We ran rev-vdW-DF2 on MoO(CH<sub>3</sub>)F<sub>3</sub>* → MoOF<sub>3</sub>* + CH<sub>3</sub>* on Mo(110) and found that its Mo–C distance in the transition state, breaking bond is 2.66 Å, its ν<sub>imag</sub> of the transition state (magnitude, slab frozen) is 68 cm⁻¹, its net QTAIM charge on the adsorbate in the transition state is -1.95 e and its ZPE difference between transition state and initial state is -0.06 eV.